Compound, Space group, Case, expt., Theory, Remark, Workfunction [eV]
monoclinic TlNi3O6, No. 12, "(010)-oriented surface, t_film = 16.9 Å", -, BEEF-vdW, -, 5.75
tetragonal CoNiCu, No. 129, "(100)-oriented surface, t_film = 4.9 Å", -, LDA, -, 4.37
Pt2PdGe4, R-3m, "(11-20) surface, 9.9 Å film", -, r2SCAN, -, 4.75
tetragonal RuNi2Cu, No. 123, "(110)-oriented surface, t_film = 7.3 Å", -, LDA, -, 4.91
monoclinic MoReS3Te, No. 6, "two-dimensional crystal, 2-layer slab", -, HSE06+D3(BJ), doubtful, 3.82
tetragonal CaCo2BP, No. 107, "(100)-oriented surface, t_film = 3.6 Å", -, LDA, -, 3.46
CaCuP2, -, "(100)-cut slab, around 10 Å in thickness, indices relative to the ordered structure's axes, outermost Ca exchanged for Sr", -, PBEsol, -, 3.71
Ca2Pd2Bi, -, "(100)-cut slab, thickness: approx. 8 Å, indexing: ordered cell", -, PBEsol, -, 2.92
orthorhombic Ti3MoSi4, No. 36, "(110)-oriented surface, t_film = 11.7 Å", -, WC, -, 4.46
AgInSn3, C2/m, "(001) surface, 5.8 Å film", -, HSE06, doubtful, 4.24
orthorhombic Fe2NiTe2, No. 72, "two-dimensional crystal, 2-layer slab", -, rVV10, -, 4.29
orthorhombic AgCuAu2Sn2, No. 67, "(110)-oriented surface, t_film = 5.3 Å", -, r2SCAN+SOC, -, 4.50
hexagonal platinum, No. 194, "(0001)-oriented surface, t_film = 11.5 Å", Pt (Fm-3m): work function 5.3 eV (in vacuum), PBEsol, -, 5.91
orthorhombic Au3Ag4, No. 71, "(010)-oriented surface, t_film = 10.2 Å", -, r2SCAN, -, 4.50
trigonal TaMoAs2, No. 164, "(10-10)-oriented surface, t_film = 11.5 Å", -, HISS+SOC, -, 4.78
RhPtPd4, -, "(001)-cut slab, thickness: approx. 13 Å, indexing: ordered cell", -, r2SCAN, -, 4.90
Pt5NiGe3, Amm2, "(010) surface, 11.5 Å film", -, PBEsol, -, 5.11
orthorhombic TiW3N4, No. 44, "(100)-oriented surface, t_film = 5.7 Å", -, HSE12s, -, 4.66
hexagonal VNbCSn, No. 187, "(11-20)-oriented surface, t_film = 7.9 Å", -, HSE06, -, 3.91
Zr5NO2, -, "(110)-cut slab, around 10 Å in thickness, indices relative to the ordered structure's axes, outermost O exchanged for S", -, PBEsol, -, 3.36
rhombohedral CoNi2Cu, No. 166, "(11-20)-oriented surface, t_film = 7.4 Å", -, BEEF-vdW, -, 4.55
TiNi5, -, "(010)-cut slab, approximately 10 Å thick, with Au on the outermost Ni sites", -, BEEF-vdW, -, 5.42
rhombohedral MnFe4, No. 166, "(0001)-oriented surface, t_film = 4.0 Å", -, HSE06, doubtful, 3.39
Zr3TiTe8, R-3m, "sheet, 3 layers", -, r2SCAN+D3(BJ), -, 5.03
TlSe-type In0.5Ga0.5Se, No. 140, "(100)-oriented surface, t_film = 12.2 Å", -, TM, -, 5.02
ScAu, -, "(110)-cut slab, approximately 14 Å thick, with Ti on the outermost Sc sites", -, HSE06, -, 3.78
monoclinic CoCrP2, No. 11, "(010)-oriented surface, t_film = 10.7 Å", -, r2SCAN, doubtful, 4.78
orthorhombic Sr3Cu2Ge3, No. 63, "(001)-oriented surface, t_film = 7.9 Å", -, WC, -, 3.61
tetragonal Y5PdCu4, No. 123, "(110)-oriented surface, t_film = 9.7 Å", -, HISS, -, 3.24
tetragonal ScZrBi, No. 129, "(001)-oriented surface, t_film = 7.9 Å", -, HSE06, -, 2.71
tetragonal Ru2Ir3Zn, No. 123, "(110)-oriented surface, t_film = 7.6 Å", -, r2SCAN, -, 5.15
hexagonal Y3NiAl3Ge2, No. 189, "(10-10)-oriented surface, t_film = 17.9 Å", -, HSE06, -, 3.01